Computed values

| Compound | Space group | System | Functional | Photon energy at which the absorption coefficient reaches 10 μm⁻¹ [eV] | Reflectance R at λ = 589 nm [%] | Refractive index at 589 nm | 589 nm extinction coefficient | Refractive index at 193 nm | 193 nm extinction coefficient | lab value |
|---|---|---|---|---|---|---|---|---|---|---|
| cubic perovskite STO | - | sheared by +1.5% between the [001] and [110] axes | SOGGA11-X | 6.057 | 11.98 | 2.059 | 0.000 | 2.835 | 0.457 | unstrained SrTiO3 (cubic perovskite, Pm-3m): refractive index 2.38 (single crystal, n0) |
| carbon disulphide | No. 64 | -2.4% equibiaxial strain in (001) | r²SCAN+D3(BJ) | 3.404 | 17.09 | 2.409 | 0.000 | 1.224 | 0.053 | - |
| Rb₃CoH₆ | No. 225 | +2.4% biaxial strain in (111), no Poisson relaxation | HSE06 | 5.166 | 8.066 | 1.793 | 0.000 | 1.959 | 1.220 | - |
| Pb3SeTe2 | I4/mmm | - | PBEsol | 1.153 | 68.89 | 5.511 | 5.336 | 1.302 | 1.780 | - |
| Hg₂ZnSeTe₂ | No. 156 | - | TASK | 1.906 | 29.95 | 3.264 | 0.676 | 1.861 | 1.579 | - |
| tetragonal BTO | No. 99 | - | HSE06 | 4.395 | 14.31 | 2.217 | 0.000 | 1.895 | 1.593 | refractive index 2.4 (average index) |
| NaCdF₃ | No. 161 | - | HSE06 | 6.951 | 2.501 | 1.376 | 0.000 | 1.575 | 0.029 | - |
| PbCO3 | Pmmn | - | rev-vdW-DF2 | 3.905 | 15.72 | 2.314 | 0.000 | 2.384 | 1.656 | PbCO3 (cerussite, Pnma): refractive index 2.08 (at 589 nm) |